Simulation summary

Q: What does rev-vdW-DF2 give for CH3O adsorbed on Mo(110) precovered with 2.9 (CH3)3CN per nm² (1.75 nm² cell)?
A: The shortest O-Mo distance (adsorbate O, surface Mo) is 2.13 Å, the intra-adsorbate C–H bond length is 1.10 Å and the intra-adsorbate C–O bond length is 1.44 Å.

Q: What does rev-vdW-DF2 give for SiCl₂OH on Si-terminated Mo₅Si₃(110)?
A: The shortest O-Mo distance (adsorbate O, surface Mo) is 2.26 Å, the shortest Si-Mo distance (adsorbate Si, surface Mo) is 2.48 Å, the intra-adsorbate O–H bond length is 0.98 Å, the intra-adsorbate O–Si bond length is 1.71 Å and the intra-adsorbate Si–Cl bond length is 2.10 Å.